r2SCAN predicts that Sr3CaHf4O12 [Pm] has a largest component of the Pockels tensor of 1.04 pm/V, a largest product of the cubed refractive index and the Pockels coefficient of 8.63 pm/V and a highest n³r normalized by the relative permittivity in the field direction of 0.31 pm/V.

r2SCAN and r2SCAN+rVV10 gives MgSnAsP [Cc] a largest component of the Pockels tensor of 3.83 pm/V, a largest product of the cubed refractive index and the Pockels coefficient of 100 pm/V and a highest n³r normalized by the relative permittivity in the field direction of 8.92 pm/V.

r2SCAN and r2SCAN+rVV10 gives MgCd3S4 [P-43m] a largest component of the Pockels tensor of 2.78 pm/V, a largest product of the cubed refractive index and the Pockels coefficient of 30.5 pm/V, a highest n³r normalized by the relative permittivity in the field direction of 3.78 pm/V and a RI of 2.224.

r2SCAN gives BiMg2AlO6 [R3] a largest component of the Pockels tensor of 4.06 pm/V, a largest product of the cubed refractive index and the Pockels coefficient of 35.0 pm/V and a highest n³r normalized by the relative permittivity in the field direction of 2.70 pm/V.

r2SCAN gives BaMgO2 [P3121] a largest component of the Pockels tensor of 3.64 pm/V, a largest product of the cubed refractive index and the Pockels coefficient of 22.6 pm/V and a highest n³r normalized by the relative permittivity in the field direction of 1.93 pm/V.

r2SCAN predicts that lithium metasilicate [Cmc21] has a largest component of the Pockels tensor of 2.15 pm/V, a largest product of the cubed refractive index and the Pockels coefficient of 9.05 pm/V and a highest n³r normalized by the relative permittivity in the field direction of 1.25 pm/V.

r2SCAN gives dicalcium magnesium disilicate [P-421m] a largest component of the Pockels tensor of 0.06 pm/V, a largest product of the cubed refractive index and the Pockels coefficient of 0.27 pm/V and a highest n³r normalized by the relative permittivity in the field direction of 0.02 pm/V.

r2SCAN predicts that Zn2(SeO4)(TeO3) [P21] has a largest component of the Pockels tensor of 3.99 pm/V, a largest product of the cubed refractive index and the Pockels coefficient of 27.6 pm/V and a highest n³r normalized by the relative permittivity in the field direction of 2.49 pm/V.

r2SCAN and r2SCAN+rVV10 predicts that LiC5H3O4N2·H2O [P1] has a largest component of the Pockels tensor of 1.68 pm/V, a largest product of the cubed refractive index and the Pockels coefficient of 7.86 pm/V and a highest n³r normalized by the relative permittivity in the field direction of 1.82 pm/V.

r2SCAN and r2SCAN+rVV10 predicts that SrAs [P-62m] has a largest component of the Pockels tensor of 0.38 pm/V, a largest product of the cubed refractive index and the Pockels coefficient of 5.67 pm/V and a highest n³r normalized by the relative permittivity in the field direction of 0.61 pm/V.

r2SCAN and r2SCAN+rVV10 predicts that La3CuSiSe7 [P63] has a largest component of the Pockels tensor of 0.73 pm/V, a largest product of the cubed refractive index and the Pockels coefficient of 14.8 pm/V and a highest n³r normalized by the relative permittivity in the field direction of 0.96 pm/V.

r2SCAN and r2SCAN+rVV10 gives gallium(II) sulfide [R3m] a largest component of the Pockels tensor of 1.86 pm/V, a largest product of the cubed refractive index and the Pockels coefficient of 30.1 pm/V and a highest n³r normalized by the relative permittivity in the field direction of 3.21 pm/V.

r2SCAN gives Ba5(BO3)3Br [C2221] a largest component of the Pockels tensor of 0.07 pm/V, a largest product of the cubed refractive index and the Pockels coefficient of 0.41 pm/V and a highest n³r normalized by the relative permittivity in the field direction of 0.03 pm/V.

r2SCAN and r2SCAN+rVV10 predicts that InSnO2F [P4mm] has a largest component of the Pockels tensor of 5.36 pm/V, a largest product of the cubed refractive index and the Pockels coefficient of 47.1 pm/V and a highest n³r normalized by the relative permittivity in the field direction of 6.19 pm/V.

r2SCAN gives zinc oxide [P3m1] a largest component of the Pockels tensor of 4.19 pm/V, a largest product of the cubed refractive index and the Pockels coefficient of 39.3 pm/V and a highest n³r normalized by the relative permittivity in the field direction of 4.14 pm/V.

r2SCAN gives BaPt2S3 [P41212] a largest component of the Pockels tensor of 0.46 pm/V, a largest product of the cubed refractive index and the Pockels coefficient of 10.3 pm/V and a highest n³r normalized by the relative permittivity in the field direction of 0.60 pm/V.